According to SevenNet-0 (machine-learned potential), a neutral Sc antisite on the Y site in monoclinic La₃Y₂ScTe₆ [C2/m] (36-atom cell, chemical potentials of the pure elements) has a defect formation energy of 0.2 eV. At the r2SCAN meta-GGA level, a vanadium dopant on a Mo site (next to 2 Mo and 6 Ta) in tetragonal Ta₃Mo₅ [P4/mmm] (sublattice concentration 1/20) shows an energy of substitution of 0.2 eV. At the r²SCAN+rVV10 level, the (110) face of half-Heusler TiNiGe (11.9 Å thick film) shows an E_vac − E_VBM of 4.3 eV. According to HSE06 hybrid DFT, the (010) face of double perovskite Ca₂AlTaO₆ (8.1 Å thick film) has a surface energy σ of 1.5 J m⁻². According to DFT (PBEsol), Cu2CdGeS4 [I-42m] has a lowest zone-center optical phonon frequency (negative if imaginary) of 58.15 cm-1. At the DFT (PBEsol) level, rhombohedral Ta₂RuNiSi₂ [R3m] shows an enthalpy of formation of -0.5 eV/atom. At the DFT (PBEsol) level, a neutral Pt antisite on the Sc site in hexagonal Sc₃PtGa₅ [P6̄2m] (27-atom supercell) shows a N(E) within ~0.4 eV of E_F of 0.382 states/eV per atom. According to PET-MAD-S 1.6 (machine-learned potential), Li substituting for Pd in YPdZnGe2 [I-4m2] (1 in 5) has an energy of substitution of 0.4 eV. At the HSE06+D3(BJ) level, a S dopant on a Se site (site 2 of 4) in hexagonal ordered In₀.₅Ga₀.₅Se [P6̄m2] (sublattice concentration 1/24) shows a theoretical largest eigenvalue gap in the neighborhood of the Fermi level of 1.276 eV and a theoretical occupied-unoccupied gap of 1.276 eV. According to DFT-LDA, an Ag dopant on a Cd site (site 2 of 6) in triclinic Cd₃ZnS₃Te [P1] (sublattice concentration 1/12) (remark: doubtful: it includes the strain energy of another functional's geometry) has an energy of substitution of 1.2 eV. At the r²SCAN+rVV10 level, rhombohedral Hf₂WCr₃ [R3̄m] shows a N(E) within ~0.4 eV of E_F of 0.585 states/eV per atom. According to r²SCAN+SOC, Y substituting for La in LaTa2N4 [Cmcm] (1 in 6) (remark: doubtful: it includes the strain energy of another functional's geometry) has an energy of substitution of -0.5 eV. According to optB86b-vdW, an O dopant on a N site in triclinic In₅AlNP₅ [P1] (sublattice concentration 1/4) has a theoretical occupied-unoccupied gap of 0.000 eV. According to DFT (PBEsol), CaLa2SnO [P4/mmm] has a N(E) within ~0.4 eV of E_F of 0.744 states/eV per atom. According to HSE06 hybrid DFT, the (100) surface of Cd3Zn2S2Te3 [Imm2] (8.6 Å film) has a theoretical lowest direct bandgap of 1.971 eV. According to r2SCAN meta-GGA, tetragonal HfZrTi₂O₈ [P422] has a theoretical density of 6.539 g cm⁻³, an average distance from each atom to its closest neighbor of 1.922 Å, a cell parameter a of 5.069 Å, a cell length c of 4.876 Å, an average nearest-neighbor distance around Hf (CN = 8) of 2.181 Å and an average nearest-neighbor distance around Zr (CN = 8) of 2.199 Å.